{"formula": "Na6OTe2", "sg": "No. 225", "xc": "GW (G0W0 from HSE06)", "calculated VBM–CBM gap [eV]": 2.03}